Calculated properties

Calculations on the reaction CoCp2 → Co(C5H5)* + C5H5* (CoCp2 = bis(cyclopentadienyl)cobalt) on amorphous HfO2 with 6.7 OH per nm² (1.19 nm² cell, gas at 10 Pa) with transition-state theory on rev-vdW-DF2//r²SCAN+rVV10 (remark: this method missed its lab check on sticking probabilities; a lower path may exist; a spin crossing wasn't calculated; a structure isn't fully relaxed; its electronic state is in doubt; one patch of a glass that a learned potential made; the path was followed in a higher electronic state; the product can fall back, so it assumes a further step that takes 1 s; the saddle covers only part of the step; with estimated vibrations) yield a log10(net TOF / s⁻¹) at 150 °C, without competing reactions of -27.0, a log10(net TOF / s⁻¹) at 250 °C, without competing reactions of -24.4, a log10(net TOF / s⁻¹) at 350 °C, without competing reactions of -22.6 and a log10(net TOF / s⁻¹) at 450 °C, without competing reactions of -21.3.

With rev-vdW-DF2//r²SCAN+rVV10, we obtain for the reaction [C4H7O2]* + MoO2Cl2 → Cl* + [C4H7O2]MoO2Cl* at a full inhibitor layer of butanoic acid (bound by nPrCOOH → C4H7O2* + ½ H2; 5.6 per nm²), less one molecule per cell, on clean (100) surface of TiN (slab cell with a surface area of 1.78 nm²) (remark: not checked against measurements; in the adsorbed product the ligand only bridges to the surface) a ΔE, separated reactants → adsorbed products of -1.49 eV.

Calculations on the reaction O-[C10H23Si]* + MoO2Cl2 → O-MoOCl2(O[C10H23Si])* at a full inhibitor layer of (dimethylamino)dimethyl(octyl)silane (bound by SiMe2(nOct)(NMe2) + H* → SiC10H23* + C2H7N; 2.8 per nm²), less one molecule per cell, on non-crystalline SiO2 with 4.1 surface OH groups per square nanometer (1.45 nm² slab cell, gas phase at 10 Pa) with transition-state theory on optB88-vdW//r²SCAN+rVV10 (remark: not checked against measurements; one patch of a glass that a learned potential made; the reference layer relaxed to a lower form; the slab has a lower form; with estimated vibrations) yield a log10(k/s⁻¹) from the adsorbed state at 400 °C of 0.0.

With optB88-vdW//r²SCAN+rVV10, we obtain for the reaction HfCp(NMe2)3 → C11H22HfN3* + H* (by C-H scission; HfCp(NMe2)3 = (cyclopentadienyl)tris(dimethylamido)hafnium) at a full inhibitor layer of thiophene (bound by thiophene → C4H3S* + ½ H2; 4.7 per nm²) on bare Cu(111) surface (slab cell with a surface area of 1.48 nm²) (remark: not checked against measurements; a product has no bond to the surface, and might desorb) a ΔE, separated reactants → adsorbed products of 0.46 eV.